Computed values

compound & system & theory & remark & result \\
\hline
free pair of neutral aluminum and gallium atoms & lowest state identified, atoms colliding head-on, vs. initial relative kinetic energy & scalar-relativistic ωB97M-V & not checked against measurements & classical turning point at 1000 eV 0.4616 Å; classical turning point at 3000 eV 0.3071 Å \\
free pair of neutral sodium and chlorine atoms & lowest state identified, atoms colliding head-on, vs. initial relative kinetic energy & scalar-relativistic Hartree-Fock & not checked against measurements & classical turning point at 1000 eV 0.3835 Å; classical turning point at 3000 eV 0.2339 Å \\
free pair of neutral zinc and tungsten atoms & lowest state identified, atoms colliding head-on, vs. initial relative kinetic energy & scalar-relativistic Hartree-Fock & not checked against measurements & classical turning point at 300 eV 0.873 Å; classical turning point at 1000 eV 0.655 Å; classical turning point at 3000 eV 0.4805 Å \\
free pair of neutral silicon and selenium atoms & lowest state identified, atoms colliding head-on, vs. initial relative kinetic energy & scalar-relativistic Hartree-Fock & not checked against measurements & classical turning point at 1000 eV 0.4954 Å; classical turning point at 3000 eV 0.3252 Å \\